Calculated properties

* a-SiO$_{2}$ with 4.1 surface OH sites per nm², band of the twist of CH2 bonded to C and N (mixed with the bend of OH bonded to Si; the higher in wavenumber of 2 such; one mode per cell) at the reacting site after the step O-H* + SiMe3(NC4H8) → O-SiMe2(NC4H8)* + CH4, 1.5 nm² per periodic cell: rev-vdW-DF2 (remark: such values missed their lab check in r2SCAN+rVV10; one small patch, and a learned potential made the glass; the product may have lower forms) harmonic wavenumber 1222 cm-1